Simulation summary

According to PBE, SiC (P63/mmc) (remark: doubtful) has an energy relative to the Imm2 structure of 184.0 meV/atom.

According to PBEsol, ordered Si0.5Ge0.5 (P6_3/mmc) (remark: doubtful: it includes the strain energy of another functional's geometry) has an energy relative to the Imm2 structure of 268.0 meV/atom.

At the MACE-MPA-0 (machine-learned potential) level, NaLaZr2O6 (Fm-3m) shows an energy relative to the Imm2 structure of 134.7 meV/atom.

According to rigid-ion Morse (force field), MgSiO3 (Imm2) (started as Cm) has an energy relative to the Imm2 structure of 0.00 meV/atom.

According to LDA, ordered Sn0.5Ge0.5 (P6_3mc) (remark: doubtful: it includes the strain energy of another functional's geometry) has an energy relative to the Imm2 structure of -16.02 meV/atom.

At the LAK level, Ge2Si (I4/mmm) (remark: doubtful: it includes the strain energy of another functional's geometry) shows an energy relative to the Imm2 structure of 775.1 meV/atom.

At the PBEsol level, ZnSiO3 (zinc metasilicate) (Imm2) (relaxed from the Cm phase) shows an energy relative to the Imm2 structure of 0.020 meV/atom.

According to vdW-DF-cx, rock-salt germanium carbide (Fm-3m) (remark: doubtful: it includes the strain energy of another functional's geometry) has an energy relative to the Imm2 structure of 304.9 meV/atom.

According to SCAN, SnSi2 (Fm-3m) (remark: doubtful: it includes the strain energy of another functional's geometry) has an energy relative to the Imm2 structure of 757.1 meV/atom.

According to revPBE, BaCaZr2O6 (P4/mmm) (remark: doubtful: it includes the strain energy of another functional's geometry) has an energy relative to the Imm2 structure of 37.85 meV/atom.

At the r2SCAN level, wurtzite tin carbide (remark: doubtful: it includes the strain energy of another functional's geometry) shows an energy relative to the Imm2 structure of -350.1 meV/atom.

According to PBE, Mg2CdWTe6 (Fm-3m) (remark: doubtful: it includes the strain energy of another functional's geometry) has an energy relative to the Imm2 structure of 482.5 meV/atom.